First-principles data

PBEsol run on CdTlPSe [R3m] finished: elastic stiffness c44 = 16.63 GPa, Poisson's ratio from the Hill-averaged bulk and shear moduli = 0.332, isotropic aggregate V_P = 3.535 km s⁻¹, v_t (polycrystal) = 1.772 km s⁻¹, θ_D from the mean sound velocity = 195.6 K